With GAM, we obtain for the (110) surface of K2NaCrH6 (space group Fm-3m) (8.5 Å film) a CBM depth below vacuum of 2.69 eV.

With PBEsol, we obtain for a neutral nitrogen monovacancy (V_N) (next to 1 Ta and 5 W) in monoclinic tantalum tungsten molybdenum nitride Ta2W3MoN6 (space group Cm) (periodic cell with 36 atoms) a D(E) averaged from about 0.4 eV below to about 0.4 eV above EF of 0.363 states/eV per atom.

With PBEsol, we obtain for the (100) tetragonal hafnium zirconium cobalt silicide HfZrCoSi2 surface (space group I-4m2) (d_slab = 5.7 Å) a γ_surf of 1.80 J m⁻².

Calculations on the (101) tetragonal Ti-Cu-Ga compound Ti3Cu2Ga surface (space group P4/mmm) (d_slab = 10.8 Å) with LDA yield a D(E) averaged from about 0.2 eV below to about 0.2 eV above EF of 1.331 states/eV per atom.

With r2SCAN, we obtain for trigonal lanthanum aluminum carbide LaAl2C2 (space group P-3m1) a volume per atom of 14.0 Å^3/atom.

With r²SCAN+SOC, we obtain for the (100) tetragonal yttrium platinum arsenide YPt3As surface (space group I4mm) (d_slab = 10.0 Å) a γ_surf of 1.48 J m⁻².

Calculations on the (010) surface of CuGe2P3 (space group Cc) (11.3 Å film) with PBEsol (remark: doubtful) yield an electron work function of 4.72 eV.

With HSE06, we obtain for a neutral native oxygen interstitial (O_i) in trigonal CsTiO6I (space group P312) (relative to the pure elements, supercell of 27 atoms) (remark: doubtful: it includes the strain energy of another functional's geometry) a formation energy E_f of 1.17 eV.

With OFR2, we obtain for a gallium substitutional on silicon (Ga_Si) (4-fold site) in orthorhombic strontium copper zinc silicide Sr2Cu4ZnSi3 (space group C222) (sublattice concentration 1/9) (remark: doubtful: it includes the strain energy of another functional's geometry) a substitutional energy of -0.01 eV.

Calculations on tetragonal magnesium zinc selenide MgZn4Se5 (space group I-4) with HSE06 yield a volume per atom of 23.8 Å^3/atom.

Calculations on the (110) orthorhombic Rb2PdF3Br surface (space group Amm2) (d_slab = 3.6 Å) with HISS (remark: doubtful: the cells may differ in a second way, such as a distortion that only some of them made, so their differences needn't come from the stated change) yield a CBM depth below vacuum of 1.92 eV.

Calculations on a two-dimensional (2D) nanosheet of monoclinic Hf3TiS3Se5 (space group Pm) (2 layers thick) with r²SCAN+D3(BJ) yield a CBM depth below vacuum of 5.43 eV.

With r²SCAN+D3(BJ), we obtain for the (010) R-niobium(V) oxide surface (space group C2/m) (d_slab = 9.6 Å) (remark: doubtful: it includes the strain energy of another functional's geometry) a γ_surf of 1.01 J m⁻².

With r2SCAN, we obtain for the (110) tetragonal Mg-Zr-Zn compound MgZrZn2 surface (space group P4/mmm) (d_slab = 4.4 Å) a calculated bandgap of 0.00 eV.

With optPBE-vdW, we obtain for the (010) surface of GeS2 (space group Fdd2) (20.7 Å film) (remark: doubtful: it includes the strain energy of another functional's geometry) a γ_surf of 0.35 J m⁻².

With r2SCAN, we obtain for orthorhombic barium indium antimonide BaInSb (space group Pnma) a unit-cell parameter a of 8.445 Å, a cell length b of 5.235 Å and a unit-cell edge length c of 10.07 Å.

Calculations on monoclinic InCl3 (indium(III) chloride) (space group C2/m) with BEEF-vdW yield a calculated bandgap of 3.32 eV.

Calculations on tetragonal Ti-Ni-Ga-Bi compound Ti2Ni2GaBi (space group I-42d) with PBEsol yield a direction-averaged hole mass mh (harmonic mean) of 0.946 mₑ.

Calculations on trigonal SrRhO6At (space group P312) with HSE06 yield a calculated bandgap of 1.90 eV.

With r²SCAN+rVV10, we obtain for a two-dimensional (2D) nanosheet of trigonal lanthanum platinum iodide LaPtI (space group P-3m1) (layer number N = 1) (remark: doubtful: it includes the strain energy of another functional's geometry) a ΔHf of -1.56 eV/atom.

With PBEsol, we obtain for monoclinic lead tin selenide PbSn5Se6 (space group C2/m) a volume per atom of 26.6 Å^3/atom.

With vdW-DF2, we obtain for a boron substitutional on tellurium (B_Te) (site 3 of 3) in α-arsenic tritelluride (space group C2/m) (sublattice concentration 1/18) (remark: doubtful: it includes the strain energy of another functional's geometry) a substitutional energy of 2.40 eV.

With PBEsol+D3(BJ), we obtain for the (100) face of orthorhombic Cu2SnS3 (dicopper tin trisulfide) (space group Cmc21) (d_slab = 11.4 Å) (remark: doubtful: it includes the strain energy of another functional's geometry) a γ_surf of 0.70 J m⁻².

Calculations on a neutral carbon monovacancy (V_C) (site 2 of 2) in triclinic Hf6C3N2O (space group P-1) (relative to the pure elements, supercell of 36 atoms) with PBEsol yield a formation energy E_f of 2.40 eV.